DFT results

Compound & Case & Theory & Remark & Migration energy [eV] & Activation volume for migration (positive when the barrier increases with pressure) [Å3] & Rate of change of the diffusion barrier with equibiaxial tensile strain in the (001) plane [meV/%] & Lowest (signed) strain coefficient of the migration energy among orientations, under uniaxial tension along [100] [meV/%] & max. dE_m/dε over orientations (uniaxial stress ∥ [100], tensile ε > 0) [meV/%] \\
\hline
cassiterite (tin dioxide) & Sn-vacancy-assisted migration of Sn-site Ta, path: the lowest for long-range travel along one line, charge -3 & r2SCAN meta-GGA & not checked against measurements & 3.79 & 0.8 & -43 & -108 & 91 \\